First-principles data

## Ga2TeSe (space group P63mc, No. 186), two-dimensional crystal, 1L nanosheet
LDA results
hole mass (harmonic mean over directions): 0.199 m_e

## CdSiSbAs (space group I212121, No. 24)
PBEsol results
bulk modulus: 58 GPa

## Cd2HgS2Se (space group Imm2), As substituting for Se, 1 in 5
HSE06 results
computed widest gap near the Fermi level: 0.479 eV
computed gap between filled and empty levels: 0.431 eV
net spin moment of the cell: 0.999 μB
largest spin moment on one atom: 0.227 μB

## Y2Sb, thin (001)-oriented layer, roughly 8 angstroms thick
HSE06 results
computed band gap: 0.0 eV

## (11-20)-oriented MgSn2As2 surface (space group R-3m, No. 166), t_film = 4.0 Å
r2SCAN results
ionization energy: 4.6 eV

## Sc3RhPd2Ga3 (space group P-62m, No. 189)
r2SCAN results
energy of formation: -0.9 eV/atom

## FeCo9 (space group P-6m2, No. 187)
LDA results
density of states within about 0.4 eV of the Fermi level: 1.010 states/eV per atom
spin polarisation near the Fermi level: -51.43 %
largest spin moment on one atom: 2.388 μB

## Y6CSe3S2 (space group C2/m, No. 12)
PET-MAD-S 1.6 (machine-learned potential) results
lowest optical phonon at the zone centre (negative if imaginary): 98.16 cm⁻¹

## Pd3NiCu2 (space group P4/mmm, No. 123)
HISS results
net moment: 0.2 μB/atom

## (001)-oriented AlNbO4 surface (space group P2/c, No. 13), t_film = 9.7 Å
HSE03 results
ionization energy: 7.7 eV

## (010)-oriented Tl5F3Br2 surface (space group C2/m, No. 12), t_film = 8.6 Å
HSE03+SOC results
electron affinity: 2.6 eV

## Co3CuAu4In4 (space group P2/m)
PBEsol results
volume: 18 Å³/atom